PBEsol gives the (10-10) NaICl2 surface in #194 (15.2 Å thick layer) an ionization energy of 6.01 eV. AM05 predicts that the neutral point defect V_{Y} in a sheet of YFBr2 (36-atom simulation cell) has an ionization energy of 6.39 eV. HSE12 gives the (110) face of lead diselenide (PbSe2) in #205 (5.1 Å thick layer) an ionization energy of 5.25 eV. HSE06 gives a freestanding sheet of Bi5SbSe3Te6 (remark: doubtful) an ionization energy of 5.81 eV. PBEsol predicts that the (001) Ba2CuP2O8 surface in #12 (19.8 Å thick layer) (remark: not the ground state) has an ionization energy of 5.01 eV. LDA predicts that a freestanding sheet of NbS2Br2 in #12 (1L nanosheet) has an ionization energy of 5.84 eV. SG4 gives the (001) CdSnGe2O6 surface in #15 (10.5 Å thick layer) an ionization energy of 5.48 eV. LDA gives the (010) surface of InAlSe2 in P-1 (20.2 Å film) an ionization energy of 5.18 eV. PBEsol gives a thin film exposing the (010) face of barium magnesium fluoride (BaMgF4) (about 7 Å thick, with hydrogen in place of the outermost fluorine) an ionization energy of 5.43 eV. LDA predicts that the (11-20) CaZnAsH surface in #166 (10.2 Å thick layer) has an ionization energy of 4.24 eV. r2SCAN+rVV10+SOC gives a freestanding sheet of MoSeTe in #44 (1L nanosheet) an ionization energy of 5.13 eV. r2SCAN predicts that the (100) GaAl2PSb2 surface in #44 (6.3 Å thick layer) has an ionization energy of 5.34 eV. optB86b-vdW gives the (010) GaAl2P2Sb surface in #8 (10.0 Å thick layer) an ionization energy of 5.41 eV. HSE06 gives a sheet of InCl3 an ionization energy of 9.19 eV. r2SCAN predicts that the (010) surface of Sr2AlGeP in P21/m (16.9 Å film) has an ionization energy of 3.50 eV. r2SCAN+rVV10 predicts that a freestanding sheet of In4Se3S in #6 (number of layers: 2) (remark: doubtful) has an ionization energy of 6.08 eV. HISS+SOC gives the (010) GaAlNSb surface in #9 (3.7 Å thick layer) an ionization energy of 5.82 eV. HSE12+SOC predicts that the (11-20) KIrS2 surface in #164 (7.3 Å thick layer) has an ionization energy of 4.13 eV. HSE06 predicts that the (010) surface of Sc4N2Se3 in C2/m (3.7 Å film) has an ionization energy of 6.68 eV. LDA predicts that the (100) face of magnesium sesquicarbide (Mg2C3) in #12 (9.3 Å thick layer) has an ionization energy of 4.40 eV. PBEsol predicts that the (11-20) MgBeSe2 surface in #156 (7.8 Å thick layer) has an ionization energy of 5.99 eV. PBEsol gives a freestanding sheet of germanium phosphide (GeP) an ionization energy of 5.82 eV. LDA gives the (110) Mg2ZnN2 surface in #139 (11.1 Å thick layer) (remark: doubtful: the cell isn't fully relaxed) an ionization energy of 4.46 eV. vdW-DF-cx gives a thin film exposing the (010) face of Sr2Zn3O5 (roughly 8 angstroms thick, using the ordered phase's crystallographic axes, outermost zinc atoms replaced by mercury) an ionization energy of 4.18 eV.